Q: What does HSE06 give for Lu4HfZrN6 [C2/m, #12]?
A: The calculated bandgap is 0.0 eV.

Task: estimate the LDA result for In2GaTe3 [P-3m1].
Answer: calculated bandgap 0.0 eV